DFT results

LDA run on Zn3Ca2SSe4 (R3m) finished: formation energy = -1.06 eV/atom
vdW-DF2 run on InAlMo2O8 (P-3m1) finished: formation energy = -2.49 eV/atom
PBEsol run on CaMg3O4 (Pmmm) finished: formation energy = -2.77 eV/atom
HSE06 run on AlMo2TiC2 MAX phase (remark: doubtful: it includes the strain energy of another functional's geometry) finished: formation energy = -0.54 eV/atom
PET-MAD-S 1.6 (machine-learned potential) run on LaInSi2 (P-3m1) finished: formation energy = -0.45 eV/atom
WC run on CaRuAl2 (P4/mmm) finished: formation energy = -0.44 eV/atom
MS2 run on Zn2Ni2Ge (P-3m1) (remark: doubtful: it includes the strain energy of another functional's geometry) finished: formation energy = -0.23 eV/atom
PET-MAD-S 1.6 (machine-learned potential) run on In4Se5S (Pm) finished: formation energy = -0.69 eV/atom
SevenNet-0 (machine-learned potential) run on In3NaSb2Te2 (P-4m2) finished: formation energy = -0.37 eV/atom
PBEsol run on CsRbS2 (Imm2) finished: formation energy = -0.96 eV/atom
PBEsol run on AlGa2YAs4 (I-42m) finished: formation energy = -0.40 eV/atom
SevenNet-l3i5 (machine-learned potential) run on Ta7Mo (Cmmm) finished: formation energy = -0.03 eV/atom
RPA@r2SCAN run on PdCaTe (P-6m2) (remark: doubtful: it includes the strain energy of another functional's geometry) finished: formation energy = -1.13 eV/atom
r2SCAN run on ordered MgTe0.5Se0.5 (P4/mmm), 1:1 superlattice finished: formation energy = -1.16 eV/atom
optB88-vdW run on CaRuO4 (I41/a) (remark: doubtful: it includes the strain energy of another functional's geometry) finished: formation energy = -1.88 eV/atom
HSE06 run on Ga2Cu2MgSr (P-3m1) finished: formation energy = -0.30 eV/atom